Simulation summary

At the GGA-PBEsol level, V6PtNi (space group Pm-3) shows a near-Fermi-level density of states (DOS, window half-width ≈ 0.4 eV) of 1.264 states/eV per atom.
According to HSE, neutral carbon on the silicon site in Ti2CSi MAX phase (32-atom cell) has a near-Fermi-level density of states (DOS, window half-width ≈ 0.4 eV) of 0.312 states/eV per atom.